Calculated properties

CsGeBiBr6 (11-20) (space group P312, no. 149), 7.3 Å film / HSE12s / calculated lowest direct bandgap: 3.524 eV
LuFrS2 (space group R-3m, no. 166) / DFT (r2SCAN) / stiffness matrix element C44: 26.48 GPa / ν_VRH: 0.241 / longitudinal sound speed in the polycrystalline material: 3.593 km/s / vt (polycrystal): 2.100 km/s / θD from the mean sound velocity: 226.6 K